Simulation summary

Compound  Space group  System  Functional  Remark  Surface energy [J/m2]
NiAs-type CoSb(11-20)  -  7.6 Å film  PBEsol  -  1.59
tetragonal CrFeYSi2(100)  I-4m2, #119  7.7 Å film  WC  doubtful: it includes the strain energy of another functional's geometry  2.31
WV2O6  P42/mnm  (100) surface, 9.3 Å film  HSE06  doubtful: it includes the strain energy of another functional's geometry  1.29
Sr2Sn  Pnma  (001) surface, 20.0 Å film  MACE-MPA-0 (machine-learned potential)  -  0.45
orthorhombic SnO(010)  P212121, #19  10.9 Å film  MACE-MPA-0 (machine-learned potential)  -  0.46
Sc3FeGa3Sn2  P-62m  (10-10) surface, 12.0 Å film  HSE06  doubtful: it includes the strain energy of another functional's geometry  1.06
monoclinic MgSbSe2Br(110)  C2/m, #12  11.3 Å film  r²SCAN  -  0.29
orthorhombic PbCaO3(100)  -  11.8 Å film  r²SCAN+rVV10  -  1.31
rhombohedral Al4Cu2Ti(11-20)  R3m, #160  5.6 Å film  PBEsol  -  1.35
tetragonal InAg2Y3(101)  P4/mmm, #123  10.3 Å film  PET-OMAD-S (machine-learned potential)  -  1.19
tetragonal Al2Sc2La(100)  P4/mbm, #127  4.3 Å film  PBEsol  -  1.41
tetragonal Pd8Ti(001)  I4/mmm, #139  5.8 Å film  MACE-MPA-0 (machine-learned potential)  -  1.66